Computed values

formula; symmetry; functional; cell volume per atom [Å³ per atom]
GeSeSO8; Cm; PBEsol+D3(BJ); 13.3
Nb2S; P4/nmm; r2SCAN+D3(BJ); 16.9
ScInSe2; R-3m; PBEsol; 24.3
Ga3BNP3; Amm2; PET-OMAD-S (machine-learned potential); 15.5
Cs2AuAs; Cmcm; PBEsol; 35.0
ordered Hf0.5Ti0.5N; R-3m; HISS; 10.4
NbVSe5; C2; PET-OMat-S (machine-learned potential); 22.7
Sc2CdIn; Fm-3m; r2SCAN; 22.0